According to DFT (PBE), rutile-type ZrO2 (P42/mnm) has a crystal density of 5.22 g/cc, an energy above the lowest-energy combination of other phases of 44 meV/atom and an energy of cohesion of 7.52 eV per atom. In experiments on ZrO2 (baddeleyite, P21/c), the density is 5.73 g/cm³ (single crystal, approximate, natural mineral). In experiments on ZrO2 (phase not stated), the cohesive energy is 7.7 eV per atom (heat of atomization, solid oxide). At the r2SCAN+rVV10 level, Th2AsTeCl3 (Cmcm) shows a crystal density of 7.13 g/cc and an energy of cohesion of 5.13 eV per atom. According to r2SCAN meta-GGA, AcRhO₃ (Pnma) has an E_form of -2.36 eV per atom. At the r2SCAN meta-GGA level, ScZrNi (Fmmm) shows an E_form of -0.27 eV per atom. At the r2SCAN meta-GGA level, LaLu₂BiO₆ (Pmn2₁) shows a total magnetic moment per atom of 0.00 Bohr magnetons per atom. According to r2SCAN meta-GGA, Ni₃Fe₂O₆ (C2/m) has a computed E_g (direct) of 1.10 eV. According to r2SCAN meta-GGA, La₆Pt₃Cd₂As₇ (R3m) has a K_0 of 86 GPa. At the r2SCAN+U+rVV10 level, Tl₃MoCl₅ (Aem2) shows a crystal density of 5.64 g/cc. At the PBE0 level, BeCO₃ (Cc) shows an E_form of -1.94 eV per atom. In the lab, BeCO3 (phase not stated) shows a formation enthalpy of -1025.1 kJ/mol (298.15 K). According to HSE06 hybrid DFT, Mg₄ReN₅ (I4) has a computed E_g (direct) of 2.34 eV. At the rev-vdW-DF2 level, HgGaCl4 (C2/m) shows a crystal density of 3.81 g/cc and an energy above the lowest-energy combination of other phases of 33 meV/atom. At the r2SCAN meta-GGA level, MgVReO₇ (P2₁) shows a K_0 of 18 GPa.